{"formula": "cubic Tl3Co(NO2)6", "sg": "Fm-3, No. 202", "xc": "r2SCAN+U", "ε_s": 15.4}